DFT results

At the r²SCAN level, Ga5ZnTi4 (No. 83) shows an ε2 at 0.5 eV excluding the intraband (Drude) term of 62, an ε2 at 0.75 eV excluding the intraband (Drude) term of 37, an ε2 at 1 eV excluding the intraband (Drude) term of 27, an ε2 at 1.25 eV excluding the intraband (Drude) term of 28, an ε2 at 1.5 eV excluding the intraband (Drude) term of 23 and an ε2 at 2 eV excluding the intraband (Drude) term of 20.

At the r²SCAN level, Cu3Au (Pmmn) shows an ε2 at 3 eV excluding the intraband (Drude) term of 7.6 and an ε2 at 5 eV excluding the intraband (Drude) term of 4.7.

At the r²SCAN level, Ca2Pt4Ge3Si (P-4m2) shows an ε2 at 3 eV excluding the intraband (Drude) term of 6.9 and an ε2 at 5 eV excluding the intraband (Drude) term of 6.9.

At the r²SCAN level, Cu2PdSc2 (No. 127) shows an ε2 at 0.5 eV excluding the intraband (Drude) term of 92, an ε2 at 0.75 eV excluding the intraband (Drude) term of 47, an ε2 at 1 eV excluding the intraband (Drude) term of 27, an ε2 at 1.25 eV excluding the intraband (Drude) term of 22, an ε2 at 1.5 eV excluding the intraband (Drude) term of 20 and an ε2 at 2 eV excluding the intraband (Drude) term of 9.2.

According to r2SCAN+U, Co4Tb2Ba2O11 (No. 3) has an ε2 at 3 eV excluding the intraband (Drude) term of 4.2 and an ε2 at 5 eV excluding the intraband (Drude) term of 1.8.

According to r²SCAN, IrRh5 (No. 65) has an ε2 at 0.5 eV excluding the intraband (Drude) term of 130, an ε2 at 0.75 eV excluding the intraband (Drude) term of 71, an ε2 at 1 eV excluding the intraband (Drude) term of 58, an ε2 at 1.25 eV excluding the intraband (Drude) term of 52, an ε2 at 1.5 eV excluding the intraband (Drude) term of 49 and an ε2 at 2 eV excluding the intraband (Drude) term of 33.

According to r²SCAN, TaVRu (I4mm) has an ε2 at 3 eV excluding the intraband (Drude) term of 26 and an ε2 at 5 eV excluding the intraband (Drude) term of 13.

According to r2SCAN+rVV10, Ni5SbTe2 (No. 139) has an ε2 at 3 eV excluding the intraband (Drude) term of 6.5 and an ε2 at 5 eV excluding the intraband (Drude) term of 6.9.

At the r²SCAN level, Al3Ag2Ca (No. 191) shows an ε2 at 3 eV excluding the intraband (Drude) term of 15 and an ε2 at 5 eV excluding the intraband (Drude) term of 4.6.

According to r²SCAN, BaMg2Ag2In2 (R-3m) has an ε2 at 3 eV excluding the intraband (Drude) term of 12 and an ε2 at 5 eV excluding the intraband (Drude) term of 2.6.

According to r²SCAN, ZrNb5C4 (C2/m) has an ε2 at 3 eV excluding the intraband (Drude) term of 16 and an ε2 at 5 eV excluding the intraband (Drude) term of 12.

According to r²SCAN, Ru2NbHf (No. 123) has an ε2 at 0.5 eV excluding the intraband (Drude) term of 54, an ε2 at 0.75 eV excluding the intraband (Drude) term of 35, an ε2 at 1 eV excluding the intraband (Drude) term of 27, an ε2 at 1.25 eV excluding the intraband (Drude) term of 23, an ε2 at 1.5 eV excluding the intraband (Drude) term of 20 and an ε2 at 2 eV excluding the intraband (Drude) term of 24.

According to r²SCAN, ZnHf4PN2 (No. 187) has an ε2 at 0.5 eV excluding the intraband (Drude) term of 37, an ε2 at 0.75 eV excluding the intraband (Drude) term of 43, an ε2 at 1 eV excluding the intraband (Drude) term of 37, an ε2 at 1.25 eV excluding the intraband (Drude) term of 35, an ε2 at 1.5 eV excluding the intraband (Drude) term of 26 and an ε2 at 2 eV excluding the intraband (Drude) term of 20.

According to r²SCAN, AlPdRuTi (No. 99) has an ε2 at 0.5 eV excluding the intraband (Drude) term of 42, an ε2 at 0.75 eV excluding the intraband (Drude) term of 19, an ε2 at 1 eV excluding the intraband (Drude) term of 12, an ε2 at 1.25 eV excluding the intraband (Drude) term of 16, an ε2 at 1.5 eV excluding the intraband (Drude) term of 24 and an ε2 at 2 eV excluding the intraband (Drude) term of 19.

According to r²SCAN, AgCuHf4 (No. 123) has an ε2 at 3 eV excluding the intraband (Drude) term of 20 and an ε2 at 5 eV excluding the intraband (Drude) term of 7.6.

According to r²SCAN, BaIn3Ga (Cmcm) has an ε2 at 3 eV excluding the intraband (Drude) term of 14 and an ε2 at 5 eV excluding the intraband (Drude) term of 4.2.

At the r²SCAN level, NiCaGe2Si (No. 107) shows an ε2 at 0.5 eV excluding the intraband (Drude) term of 52, an ε2 at 0.75 eV excluding the intraband (Drude) term of 34, an ε2 at 1 eV excluding the intraband (Drude) term of 47, an ε2 at 1.25 eV excluding the intraband (Drude) term of 24, an ε2 at 1.5 eV excluding the intraband (Drude) term of 17 and an ε2 at 2 eV excluding the intraband (Drude) term of 16.

According to r²SCAN, ZnAuMg (No. 63) has an ε2 at 3 eV excluding the intraband (Drude) term of 8.7 and an ε2 at 5 eV excluding the intraband (Drude) term of 3.4.

According to r2SCAN+rVV10, Sn2LaS4 (No. 63) has an ε2 at 3 eV excluding the intraband (Drude) term of 11 and an ε2 at 5 eV excluding the intraband (Drude) term of 13.

At the r²SCAN level, In2Ba3Ge2 (No. 71) shows an ε2 at 0.5 eV excluding the intraband (Drude) term of 7.5, an ε2 at 0.75 eV excluding the intraband (Drude) term of 8.9, an ε2 at 1 eV excluding the intraband (Drude) term of 12, an ε2 at 1.25 eV excluding the intraband (Drude) term of 13, an ε2 at 1.5 eV excluding the intraband (Drude) term of 12 and an ε2 at 2 eV excluding the intraband (Drude) term of 15.

At the r²SCAN level, Bi2O5B (No. 36) shows an ε2 at 0.5 eV excluding the intraband (Drude) term of 3.1, an ε2 at 0.75 eV excluding the intraband (Drude) term of 4.9, an ε2 at 1 eV excluding the intraband (Drude) term of 5.5, an ε2 at 1.25 eV excluding the intraband (Drude) term of 6.4, an ε2 at 1.5 eV excluding the intraband (Drude) term of 3.2 and an ε2 at 2 eV excluding the intraband (Drude) term of 1.4.

According to r²SCAN, Ag2PdMg3 (No. 164) has an ε2 at 0.5 eV excluding the intraband (Drude) term of 30, an ε2 at 0.75 eV excluding the intraband (Drude) term of 25, an ε2 at 1 eV excluding the intraband (Drude) term of 8.0, an ε2 at 1.25 eV excluding the intraband (Drude) term of 4.3, an ε2 at 1.5 eV excluding the intraband (Drude) term of 3.3 and an ε2 at 2 eV excluding the intraband (Drude) term of 6.2.

At the r²SCAN level, Mg6Sr6Ba (No. 71) shows an ε2 at 3 eV excluding the intraband (Drude) term of 3.8 and an ε2 at 5 eV excluding the intraband (Drude) term of 1.9.

According to r2SCAN+rVV10, 1T-RhTe2 has an ε2 at 0.5 eV excluding the intraband (Drude) term of 29, an ε2 at 0.75 eV excluding the intraband (Drude) term of 24, an ε2 at 1 eV excluding the intraband (Drude) term of 21, an ε2 at 1.25 eV excluding the intraband (Drude) term of 19, an ε2 at 1.5 eV excluding the intraband (Drude) term of 17 and an ε2 at 2 eV excluding the intraband (Drude) term of 20.